First-principles data

* wurtzite MgSe (space group P63mc), +2% biaxial strain in the (0001) plane: PBE electron band mass 0.19 m₀
* tetragonal ScGaAlN$_{3}$ (space group I4mm, tetragonal): WC (remark: doubtful) electron band mass 0.25 m₀
* rhombohedral KSe$_{3}$Br (space group R3m, rhombohedral): r2SCAN (remark: doubtful) electron band mass 5.88 m₀
* tetragonal CdZnSe$_{2}$ (space group P$\bar{4}$m2, tetragonal): PBE electron band mass 0.08 m₀
* zinc-blende CdS (space group F-43m): PBE electron band mass 0.12 m₀; vs experiment: CdS (phase not stated): electron mass 0.2 m_e (isotropic)
* trigonal B$_{2}$NP (space group P3m1, trigonal), ε$_{biax}$ = +0.75% in the (0001) plane: PBE electron band mass 0.42 m₀
* trigonal MgZnSe$_{2}$ (space group P3m1, trigonal): MS2 electron band mass 0.16 m₀
* tetragonal In$_{2}$AlP$_{2}$As (space group I$\bar{4}$m2, tetragonal): PBEsol electron band mass 0.08 m₀
* tetragonal In$_{2}$AlAs$_{2}$Sb (space group I$\bar{4}$m2, tetragonal): r2SCAN electron band mass 0.04 m₀
* scheelite SrWO4 (space group I41/a): PBE electron band mass 2.64 m₀
* rhombohedral sodium indate (NaInO$_{2}$) (space group R$\bar{3}$m, rhombohedral), uniaxially strained by -2.25% along [0001]: GLLB-SC electron band mass 0.37 m₀
* La2Se2S (space group P-3m1): PBEsol (remark: doubtful: it relaxed to a cell whose proportions differ from the given one's by over 8%) electron band mass 0.39 m₀